Computed values

At the r2SCAN level, ScHf₅Nb₂Mn₁₁ (space group Pm, monoclinic) shows a bulk modulus B_0 of 93 GPa.